{"formula": "UAl4C4", "sg": "I4/m", "xc": "r2SCAN", "largest local moment [Bohr magnetons]": 1.81, "magnetisation μ0M [T]": 0.00, "FM stabilisation energy against the most favourable competing order [meV per magnetic atom]": -71}
{"formula": "Pt2Zn", "sg": "P2/m", "case": "(10-1) surface", "xc": "r2SCAN", "work function Φ [eV]": 5.24}